Calculations on the monoclinic ordered Ta₀.₅Nb₀.₅W(001) surface [C2/c, #15] (slab thickness = 4.6 Å) with PBE yield a surface energy γ of 2.75 J/m^2. Calculations on the c-BP(110) surface (slab thickness = 11.3 Å) with PBE yield a surface energy γ of 1.97 J/m^2. With MACE-MPA-0 (machine-learned potential), we obtain for the trigonal AuInTe₂(112̄0) surface [P3m1, #156] (slab thickness = 9.1 Å) a surface energy γ of 0.18 J/m^2. With r²SCAN+rVV10, we obtain for the monoclinic Pd₂Au₃Ag(100) surface [C2/m, #12] (slab thickness = 11.6 Å) (remark: doubtful: it includes the strain energy of another functional's geometry) a surface energy γ of 1.39 J/m^2. Calculations on the trigonal SnSeTe(112̄0) surface [P3m1, #156] (slab thickness = 6.2 Å) with PET-OMAD-S (machine-learned potential) yield a surface energy γ of 0.40 J/m^2. With r2SCAN, we obtain for the tetragonal Pb₃STe₂(100) surface [I4/mmm, #139] (slab thickness = 6.7 Å) (remark: doubtful: it includes the strain energy of another functional's geometry) a surface energy γ of 0.44 J/m^2. With MACE-MPA-0+D3(BJ) (machine-learned potential), we obtain for the (001) facet of low cristobalite (SiO₂) (slab thickness = 21.1 Å) a surface energy γ of 2.08 J/m^2. Experiment gives SiO2 (amorphous) a mean surface energy of 0.27 J/m² (surface enthalpy). With PW91, we obtain for the hexagonal ZnTe(101̄0) surface [P6₃mc, #186] (slab thickness = 3.8 Å) (remark: doubtful: it includes the strain energy of another functional's geometry) a surface energy γ of 0.18 J/m^2. In experiments on ZnTe (F-43m), the surface energy is 0.56 J/m² ((110) face, fracture energy, fracture experiments). With PET-OMAD-S (machine-learned potential), we obtain for the monoclinic HgP₄(010) surface [P2₁/c, #14] (slab thickness = 10.4 Å) a surface energy γ of 0.61 J/m^2. With vdW-DF-cx, we obtain for the tetragonal Cr₂Tl(100) surface [I4/mmm, #139] (slab thickness = 7.6 Å) (remark: doubtful: it includes the strain energy of another functional's geometry) a surface energy γ of 1.77 J/m^2. With LDA, we obtain for the AuCu3-type LuGa₃(111) surface (slab thickness = 7.2 Å) (remark: doubtful: it includes the strain energy of another functional's geometry) a surface energy γ of 1.28 J/m^2. Calculations on the hexagonal ordered Hf₀.₅Zr₀.₅(112̄0) surface [P6̄m2, #187] (slab thickness = 9.5 Å) with PBEsol yield a surface energy γ of 1.92 J/m^2. With LDA, we obtain for the trigonal ordered ZnS₀.₇₅Se₀.₂₅(112̄0) surface [P3m1, #156] (slab thickness = 9.5 Å) a surface energy γ of 0.54 J/m^2. Calculations on the orthorhombic WGeSi(010) surface [Cmmm, #65] (slab thickness = 16.2 Å) with PET-MAD-S 1.6 (machine-learned potential) yield a surface energy γ of 1.60 J/m^2. Calculations on the rhombohedral Cd₂AsCl(112̄0) surface [R3m, #160] (slab thickness = 8.8 Å) with PET-OMat-S (machine-learned potential) yield a surface energy γ of 0.09 J/m^2. Calculations on the hexagonal WPb₂(0001) surface [P6₂22, #180] (slab thickness = 7.6 Å) with PBE yield a surface energy γ of 0.58 J/m^2.